Simulation summary

r²SCAN predicts that monoclinic Ca₂BiScO₆ (P2₁/c) has an energy of formation of -2.68 eV/atom. r²SCAN gives cubic Cu₇Ga (Fm-3m) an energy of formation of -0.05 eV/atom. HSE06+D3 predicts that rhombohedral PbSiO₃ (R-3) has an energy of formation of -2.19 eV/atom. Measurements on PbSiO3 (alamosite, P2/c) find a formation enthalpy of -273.83 kcal/mol. r²SCAN gives orthorhombic BaLaCuTe₃ (Cmcm) an energy of formation of -1.54 eV/atom. r²SCAN predicts that LiYS2 (R-3m) has an energy of formation of -2.12 eV/atom. r²SCAN+rVV10 predicts that B19 Mg₀.₅Cd₀.₅ has an energy of formation of -0.10 eV/atom. When it is measured, the formation enthalpy is -16.3 kJ/mol for MgCd (B19). vdW-DF3-opt2 predicts that Ba2RhZn (P63/mmc) has an energy of formation of -0.33 eV/atom. r²SCAN+rVV10 predicts that monoclinic HfS₃ (P2₁/m) has an energy of formation of -1.39 eV/atom. r²SCAN+rVV10 predicts that tetragonal BaCaZn (P4/nmm) has an energy of formation of -0.13 eV/atom. r²SCANh predicts that PbSb2O6-type CaSb₂O₆ has an energy of formation of -2.07 eV/atom. r²SCAN predicts that hexagonal CaRh₆As₄ (P-6m2) has an energy of formation of -0.71 eV/atom. r²SCAN predicts that orthorhombic Ti₄N (Cmmm) has an energy of formation of -0.84 eV/atom. r²SCAN+rVV10 gives orthorhombic SrZnSe₂ (Pmn2₁) an energy of formation of -1.47 eV/atom. r²SCAN+rVV10 gives hexagonal Sr(SeH)I (P6₃mc) an energy of formation of -1.30 eV/atom. r²SCAN+rVV10 gives orthorhombic MgSnN₂ (Pna2₁) an energy of formation of -0.56 eV/atom. r²SCAN+rVV10 predicts that orthorhombic Sc₄P₃S (Cmmm) has an energy of formation of -1.88 eV/atom.